Computed values

NiCoRu2 in #187, neutral vacant cobalt site, 36-atom supercell
functional: PBEsol+DMFT
long-time d-shell moment in the paramagnet (maximum over sites): 0.471 Bohr magnetons
highest instantaneous on-site magnetic moment of the d electrons: 1.602 Bohr magnetons